PET-OMat-S (machine-learned potential) run on Mg3PH3 (Pm-3m) finished: enthalpy of formation = -0.14 eV atom⁻¹
PBEsol run on Mg2SSe (P-4m2) finished: lattice constant a = 4.098 Å, lattice parameter c = 5.782 Å, density = 2.730 g/cm3, average nearest-neighbor distance = 2.486 Å, shortest Se–X distance (X in the first shell) = 2.553 Å, maximum distance from Se to its first-shell neighbors = 2.553 Å
PBE run on Sn₃SiGe₄ (P3m1), biaxially strained by -1.5% in the (11-20) plane finished: lattice constant a = 4.229 Å, lattice parameter c = 13.97 Å, density = 5.102 g/cm3, average nearest-neighbor distance = 2.554 Å, shortest Ge–X distance (X in the first shell) = 2.445 Å, maximum distance from Ge to its first-shell neighbors = 2.648 Å
SevenNet-0+D3(BJ) (machine-learned potential) run on Ga4SnSiO10 (Amm2), on the lattice of Al4SnSiO10 (remark: without LO-TO splitting) finished: top zone-centre optical mode = 953 cm-1
MACE-MPA-0 (machine-learned potential) run on orthorhombic dimolybdenum carbide, biaxially strained by +0.5% in the (001) plane finished: E_strained − E_unstrained = 0.884 meV per atom, half-trace of the in-plane stress tensor (compression negative) = 2.307 GPa
MACE-MPA-0 (machine-learned potential) run on NbSiC₂ (P3m1) finished: lowest Γ-point phonon frequency excluding acoustic modes (imaginary reported as negative) = 27.08 cm-1
rev-vdW-DF2 run on Ge3Ga2Te6 (R3m), +2% biaxial strain in the (0001) plane, other dimensions held finished: theoretical band gap = 0.00 eV
PBE run on ScGa2AlO6 (R3), +3% biaxial strain in the (0001) plane (remark: doubtful) finished: E_strained − E_unstrained = 22.43 meV per atom
PBEsol run on Ca2ZnN2 (I4/mmm), +2.4% biaxial strain in the (001) plane, other dimensions held finished: average nearest-neighbor distance = 2.042 Å, shortest Ca–X distance (X in the first shell) = 2.363 Å, maximum distance from Ca to its first-shell neighbors = 2.579 Å
r2SCAN run on La₂Y₂Lu₂O₉ (P3m1) finished: lattice constant a = 3.726 Å, lattice parameter c = 17.71 Å, density = 7.404 g/cm3, average nearest-neighbor distance = 2.300 Å, shortest La–X distance (X in the first shell) = 2.274 Å, maximum distance from La to its first-shell neighbors = 2.701 Å
PBE+D3 run on MgZnSn₂O₆ (R3), biaxially strained by +1% in the (0001) plane finished: atomic volume = 12.0 Å³/atom
rSCAN run on AuCu3-type YIn₃ (remark: doubtful) finished: average vF = 6.770 10⁵ m/s